## (1 1 0) Co$_{7}$Si$_{16}$Sb surface (Fm$\bar{3}$m, cubic), non-spin-polarized
r²SCAN results
surface formation energy: 1.38 J m⁻²

## Ba8ZrTi7O24 (I4mm), (114) surface
r²SCAN results
surface formation energy: 1.24 J m⁻²

## (1 3 $\bar{3}$) AgZnGaSe$_{3}$ surface (Cc, monoclinic)
r²SCAN results
surface formation energy: 0.34 J m⁻²

## (1 3 0) Nb$_{3}$AlC surface (Cmcm, orthorhombic)
r²SCAN results
surface formation energy: 2.27 J m⁻²

## (4 0 $\bar{1}$) Mn$_{3}$As$_{2}$ surface (C2/m, monoclinic)
r²SCAN results
surface formation energy: 0.93 J m⁻²

## (0001) CaSnSe$_{2}$ surface (R$\bar{3}$m, rhombohedral)
r²SCAN results
remark: may be polar
surface formation energy: 1.55 J m⁻²

## Ba6BiP3 (P21/m), (10-2) surface
r²SCAN results
remark: perhaps lowered by a distortion
surface formation energy: 0.54 J m⁻²

## (0 1 0) ThTaB$_{4}$ surface (Cmmm, orthorhombic)
r2SCAN+rVV10 results
surface formation energy: 2.64 J m⁻²

## (0 0 1) Er$_{3}$Rh$_{7}$P$_{4}$ surface (C2/m, monoclinic)
r²SCAN results
surface formation energy: 1.65 J m⁻²

## (0 0 1) Nb$_{3}$VMo$_{3}$Ru surface (Pmmm, orthorhombic)
r²SCAN results
surface formation energy: 2.80 J m⁻²

## (14$\bar{5}$0) La$_{3}$Pd$_{4}$ surface (R$\bar{3}$, rhombohedral)
r2SCAN+rVV10 results
surface formation energy: 1.14 J m⁻²

## (1 1 1) Sc$_{2}$Co$_{5}$GaB$_{2}$ surface (P4/mbm, tetragonal)
r²SCAN results
surface formation energy: 2.50 J m⁻²

## (0 0 1) BaV$_{3}$O$_{8}$ surface (P2$_{1}$/m, monoclinic)
r2SCAN+U results
surface formation energy: 0.51 J m⁻²

## Zr6N (P-3m1), (10-11) surface
r²SCAN results
surface formation energy: 1.93 J m⁻²

## (0 0 1) Ti$_{2}$Mn$_{4}$Al$_{3}$ surface (I4/mmm, tetragonal)
r²SCAN results
surface formation energy: 1.40 J m⁻²

## Ba3Au4Sb4 (Immm), (110) surface
r2SCAN+rVV10 results
surface formation energy: 0.56 J m⁻²

## (0 0 1) HgXe$_{7}$I$_{8}$F$_{56}$ surface (C2/m, monoclinic)
r2SCAN+rVV10 results
surface formation energy: 0.19 J m⁻²

## (1 0 0) Co$_{5}$Al$_{6}$ surface (Immm, orthorhombic)
r²SCAN results
surface formation energy: 2.18 J m⁻²

## (4 1 1) Sr$_{3}$Nb$_{4}$O$_{12}$ surface (Im$\bar{3}$m, cubic)
r²SCAN results
surface formation energy: 1.35 J m⁻²

## Ba2Al7Si (P4mm), (113) surface
r²SCAN results
surface formation energy: 0.81 J m⁻²

## (1 1 2) PbBi$_{3}$S$_{6}$ surface (Cmc2$_{1}$, orthorhombic)
r2SCAN+rVV10 results
remark: perhaps lowered by a distortion
surface formation energy: 0.32 J m⁻²

## (0 0 1) orthorhombic SrSnO$_{3}$ surface (Pnma, orthorhombic)
r2SCAN+rVV10 results
surface formation energy: 1.62 J m⁻²

## Co8Ir (I4/mmm), (411) surface
r²SCAN results
surface formation energy: 2.55 J m⁻²

## (1 0 2) Zn$_{2}$GaPN$_{4}$ surface (I$\bar{4}$, tetragonal)
r²SCAN results
surface formation energy: 2.12 J m⁻²

## (1 3 0) Sc$_{3}$Te surface (Cmcm, orthorhombic)
r2SCAN+rVV10 results
surface formation energy: 1.13 J m⁻²

## (11$\bar{2}$0) Zr$_{5}$GaSn$_{3}$ surface (P6$_{3}$/mcm, hexagonal)
GGA-PBEsol results
surface formation energy: 1.80 J m⁻²

## (0 1 1) ZrSn$_{15}$O$_{32}$ surface (Fmmm, orthorhombic)
r²SCAN results
surface formation energy: 1.45 J m⁻²

## (1 0 $\bar{1}$) Zr$_{5}$TaC$_{6}$ surface (C2/m, monoclinic)
r²SCAN results
surface formation energy: 1.65 J m⁻²

## Cu2HgSiS4 (Pmn21), (010) surface
r2SCAN+rVV10 results
surface formation energy: 0.37 J m⁻²

## Hf5Zr2N2 (C2/m), (401) surface
r²SCAN results
surface formation energy: 1.63 J m⁻²

## (10$\bar{1}$0) Y$_{2}$Ni$_{12}$As$_{7}$ surface (P$\bar{6}$, hexagonal), non-spin-polarized
r²SCAN results
surface formation energy: 1.06 J m⁻²

## (10$\bar{1}$1) Ti$_{2}$ZnN MAX phase surface
r2SCAN+rVV10 results
surface formation energy: 2.25 J m⁻²